Compound  Case  Functional  Remark  Result
β-N4Si3  zinc incorporated on the silicon sublattice, 1E20 defects/cc, defect charge -2, free-carrier scattering off  PBEsol (partly with r2SCAN force constants) + T-matrix and Boltzmann transport  the same calculation in r2SCAN missed its lab check on dopants that give free carriers; the defect's scattering is probably a little low; this method makes the pure crystal's conductivity far too high  average phonon-defect relaxation rate 1/τ at 2 THz, force-constant change only 0.97 ns⁻¹; average phonon-defect relaxation rate 1/τ at 3 THz, force-constant change only 11 ns⁻¹; average phonon-defect relaxation rate 1/τ at 4 THz, force-constant change only 18 ns⁻¹; average phonon-defect relaxation rate 1/τ at 6 THz, force-constant change only 180 ns⁻¹; average phonon-defect relaxation rate 1/τ at 8 THz, force-constant change only 170 ns⁻¹; average phonon-defect relaxation rate 1/τ at 12 THz, force-constant change only 110 ns⁻¹
gas-phase dissociation GaH3(OH2)⁻ (in loosely held pieces) → GaH2(OH2)⁻ (as loosely held pieces) + H  -  ωB97M-V//ωB97X-D3(BJ)  not checked against measurements  fragmentation energy at 0 K 2.35 eV
gaseous ScBr2(NH2)  name: amidodibromoscandium  ωB97M-V//ωB97X-D3(BJ)  -  Sc 3d character of the excess-electron orbital in the relaxed anion 57 %; Sc 4s character of the excess-electron orbital in the relaxed anion 26 %; excess-electron MO fraction outside the free atoms' occupied AO shells (optimized anion) 16 %; RMS orbital radius of the additional electron in the relaxed negative ion 1.7 Å
gas-phase reaction BMe2(OEt) → BMe2 + OEt  -  a collision-limit estimate on CCSD(T)//PBE0-D3(BJ)  not checked against measurements  upper-limit estimate of log10(k∞ / s⁻¹) at T = 200 °C -43.3; upper-limit estimate of log10(k∞ / s⁻¹) at T = 300 °C -32.2; upper-limit estimate of log10(k∞ / s⁻¹) at T = 400 °C -24.4